DFT results

Compound & Symmetry & System & Functional & Density of states within about 0.4 eV of the Fermi level [states/eV per atom] \\
\hline
Sr$_3$Cu$_4$Al$_2$ & C2/m, #12 & Sr-site Ba (BaSr) (15-fold site), 1 of 9 replaced & HSE12 & 0.379 \\